{"compound": "AlH3(N(CH3)3) adsorbed on Al/Rh-terminated RhAl(110) precovered with 3.0 CH2CHCH2 per nm²", "system": "1.01 nm² cell", "method": "rev-vdW-DF2", "shortest bond from adsorbate Al to surface Rh [Å]": 2.50, "shortest bond from adsorbate Al to surface Al [Å]": 2.72, "shortest bond from adsorbate H to surface Rh [Å]": 1.69, "Al-N bond length within the adsorbate [Å]": 2.09, "longest C-N bond length within the adsorbate [Å]": 1.49, "longest Al-H bond length within the adsorbate [Å]": 1.84}